Calculated properties

We ran rev-vdW-DF2 on R-stacked bilayer WS2 sliding from the AbA BcB to the AbA CaC configuration (-2% equibiaxial strain, bottom-up stacking notation, uppercase anions) (remark: not checked against measurements; this method probably binds layers somewhat too strongly) and found that its interlayer binding energy is 22.63 meV/Å², its sliding barrier is 14.11 meV per unit cell and its sliding barrier per area is 1.688 meV/Å².